DFT results

Crystal  Theory  Remark  Result
cubic Ge (110) with an orthorhombic GdScO₃ (001) overlayer  r2SCAN+rVV10  -  W_sep 1.56 J m⁻²; shortest distance across the interface 1.93 Å; interfacial dipole shift -1.40 eV
trigonal MgCl₂ (0001) with a tetragonal HfSiS (001) overlayer  r2SCAN+rVV10  this method failed a lab check: work of separation  W_sep 0.213 J m⁻²
hexagonal Co (0001) with a body-centered cubic Li (110) overlayer, lattice match 2  r2SCAN+rVV10  -  W_sep 2.20 J m⁻²; shortest distance across the interface 2.41 Å; CPD -1.74 eV
monoclinic Ga₂O₃ (100) with a tetragonal MgF₂ (100) overlayer  r2SCAN+rVV10  -  W_sep 0.734 J m⁻²; shortest distance across the interface 1.95 Å; interfacial dipole shift 1.20 eV